DFT results

WCr intermetallic [P4/nmm, No. 129], (001) surface, t_film = 6.0 Å / HSE (remark: doubtful: it includes the strain energy of another functional's geometry) / surface energy: 4.16 J/m2
ordered Mg₀.₃₇₅Cd₀.₆₂₅Te [Pm, No. 6], neutral V_Mg (site 3 of 3), pure-element reservoirs, 32-atom supercell / DFT-LDA (remark: doubtful: it includes the strain energy of another functional's geometry) / defect formation energy: 4.10 eV
scandium titanium phosphide (ScTiP) [P4/nmm, No. 129], (001) surface, t_film = 14.1 Å / HSE / density of states within about 0.2 eV of the Fermi level: 0.573 states/eV per atom
Cr3GaC [Cmcm] / GGA-PBEsol / energy of formation: -0.09 eV/atom
yttrium nickel palladium silicide (Y₄NiPd₃Si₂) [Cm, No. 8] / MS-B86bl (remark: doubtful: it includes the strain energy of another functional's geometry) / energy of formation: -0.84 eV/atom
Cu3Au-type CrPt₃, Ge_Pt, dopant: Ge, 8.33% / GGA-PBEsol / lattice constant a: 3.867 Å / mean distance from the doped site to its 12 nearest neighbours: 2.729 Å / change in volume per atom: 0.386 %
spinel zinc gallate [Fd-3m, No. 227] / r²SCAN / mean electron mass: 0.26 m_e
Cd₂HgSeTe₂ [Cm, No. 8], neutral V_Te (next to 2 Cd and 2 Hg), pure-element reservoirs, 36-atom supercell / GGA-PBEsol / defect formation energy: 1.78 eV
Mg₄GaSn intermetallic [P4/mmm, No. 123] / GGA-PBEsol / density of states within about 0.4 eV of the Fermi level: 0.339 states/eV per atom / shear modulus (Hill average): 25.39 GPa / Young's modulus (Hill average): 63.87 GPa / elastic constant C11: 77.65 GPa / elastic constant C12: 23.32 GPa / elastic constant C13: 29.56 GPa
ordered ScTe₀.₅Se₀.₅ [R3m, No. 160] / HSE / density of states within about 0.4 eV of the Fermi level: 0.308 states/eV per atom / shear modulus (Hill average): 47.94 GPa / Young's modulus (Hill average): 120.1 GPa / elastic constant C11: 133.2 GPa / elastic constant C12: 42.21 GPa / elastic constant C13: 58.48 GPa
ZrPtSe₂Te₂ [Cm, No. 8] / r2SCAN+D3(BJ) / mean spacing of the layers: 6.277 Å
Cr6CoRu [Pm-3] / GGA-PBEsol / calculated band gap: 0.00 eV
mercury thallium fluoride (HgTlF₆) [P-1, No. 2], 2D form, 1 layer thick / r2SCAN+D3(BJ) (remark: doubtful: it includes the strain energy of another functional's geometry) / energy of formation: -1.46 eV/atom
Ga₂SiTe [I-42d, No. 122] / DFT-LDA / hole mass (harmonic mean over directions): 0.118 m_e
titanium aluminum nitride (TiAlN) [I-4m2, No. 119], (100) surface, t_film = 6.2 Å / GGA-PBEsol / work function: 3.52 eV
W₃MoS₂Te₆ [Pmm2, No. 25], Nb_W (site 3 of 3), 1 out of 6 / r2SCAN+rVV10 / substitution energy: -1.12 eV